Simulation summary

compound; symmetry; system; method; remark; result
In5AuLa; #123; neutral La antisite on the Au site (LaAu), 28 atoms per supercell, pure elements as reference; HSE; doubtful: it includes the strain energy of another functional's geometry; defect formation energy 2.67 eV
AgRh2Sr6; #162; -; r²SCAN+SOC; doubtful: it includes the strain energy of another functional's geometry; energy of formation -0.16 eV/atom
Ni2ZrSi2; #139; Co-for-Si substitution (CoSi), 1 out of 10; r²SCAN; -; "lattice constant a 3.727 Å; lattice constant c 9.727 Å; mean distance from the doped site to its 5 nearest neighbours 2.317 Å; change in volume per atom -0.364 %"
HfZr2S3Te3; P1; sheet, 1 layer; rVV10; -; electron affinity 5.07 eV
Al3PdCa2; #166; neutral Al antisite on the Ca site (AlCa), 24 atoms per supercell, pure elements as reference; optB88-vdW; doubtful: it includes the strain energy of another functional's geometry; defect formation energy 1.38 eV
Co6Fe3Mn2Ge; #71; -; GGA-PBEsol; -; energy of formation -0.07 eV/atom
Ga2ZnMgBa; #119; -; r²SCAN; -; energy of formation -0.38 eV/atom
Sn3Ta2Se10; #2; neutral vacancy on the Se sublattice (VSe) (site 2 of 5), 30-atom host supercell; HISS; doubtful: the average over energy may be far from the value at the Fermi level itself, and can even change the other way; density of states within about 0.4 eV of the Fermi level 0.099 states/eV per atom
TiZr4Hf2N7; #8; neutral vacancy on the N sublattice (VN) (site 4 of 7), 42-atom host supercell; r²SCAN; -; density of states within about 0.4 eV of the Fermi level 0.342 states/eV per atom
BiPd4InSb2; #44; -; r²SCAN; -; "density 9.870 g/cm³; mean distance to the nearest neighbour 2.730 Å; lattice constant a 4.135 Å; lattice constant b 11.48 Å; lattice constant c 7.040 Å; mean distance from Sb to its 6 nearest neighbours 2.753 Å"
In2PtY6; #189; Ta-for-Y substitution (TaY) (14-fold site), 1 out of 18; r²SCAN; -; density of states within about 0.4 eV of the Fermi level 1.129 states/eV per atom
Cs2SeCl6; #225; (1 1 0)-oriented surface, film 10.9 angstroms in thickness; MS0; -; electron affinity 3.72 eV
PrNaS2; #70; -; GGA-PBEsol; -; "density 4.052 g/cm³; mean distance to the nearest neighbour 2.783 Å; mean distance from S to its 5 nearest neighbours 2.807 Å"
SnGe3S2Te2; #6; N-for-S substitution (NS) (5-fold site), 1 out of 8; HSE; -; substitution energy 1.89 eV
CrWV3; #12; (0 0 1)-oriented surface, film 17.5 angstroms in thickness; r²SCAN+rVV10; -; density of states within about 0.2 eV of the Fermi level 0.959 states/eV per atom
NaLiCuF6; P312; -; DFT-LDA; -; calculated band gap 0.00 eV
Al4Zn4Mg5; #87; (1 0 1)-oriented surface, film 3.8 angstroms in thickness; r²SCAN; -; work function 3.76 eV
MnKF3; -; (100) slab, thickness ≈ 9 Å, H substituted for the outermost F; HSE12; -; electron affinity 1.32 eV
La3AlO; Pm-3m; -; MACE-MPA-0 (machine-learned potential); -; volume 25.4 Å³/atom
PdCu4; C2/m; neutral Pd vacancy, 30-atom cell, Pd-rich; rev-vdW-DF2; doubtful: it includes the strain energy of another functional's geometry; defect formation energy 1.22 eV
Al3InP2As2; #6; neutral P self-interstitial (P_i), 32-atom host supercell; r²SCAN; doubtful; "net spin moment of the cell 0.333 μB; largest spin moment on one atom 0.064 μB"
MoNb2Zr; #123; -; GGA-PBEsol; -; lowest optical phonon at the zone centre (negative if imaginary) 117.2 cm⁻¹
Mo2Ta5; #166; (0001)-oriented surface, film 13.0 angstroms in thickness; PET-MAD-S 1.6 (machine-learned potential); -; surface energy 3.46 J/m2
Al3Ni3Co; #44; (1 0 0)-oriented surface, film 6.6 angstroms in thickness; GGA-PBEsol; -; "spin polarisation near the Fermi level -30.89 %; largest spin moment on one atom 1.255 μB"